First-principles data

formula & symmetry & functional & remark & energy of mixing from LaTlSeTe and LaTlSTe in the R3m structure [meV/atom] \\
\hline
La$_{3}$Tl$_{3}$SeS$_{2}$Te$_{3}$ & Cm & rVV10 & doubtful: it includes the strain energy of another functional's geometry & 0.496 \\
La$_{3}$Tl$_{3}$Se$_{2}$STe$_{3}$ & Cm & HSE06 hybrid DFT & doubtful: it includes the strain energy of another functional's geometry & -0.216 \\